When amorphous As46Si21Se33 is calculated with r2SCAN with HSE06's shift (remark: a learned potential made the glass), the n at 1550 nm is 2.786.

When a-As0.12Sb0.31Te0.05Se0.52 is calculated with r2SCAN with HSE06's shift (remark: a learned potential made the glass), the n at 1550 nm is 3.303.

When a-As0.18S0.82 is calculated with r2SCAN with HSE06's shift (remark: a learned potential made the glass), the n at 1550 nm is 2.216.

When amorphous As39Ge18Te28Se15 is calculated with r2SCAN with HSE06's shift (remark: a learned potential made the glass), the n at 1550 nm is 3.634.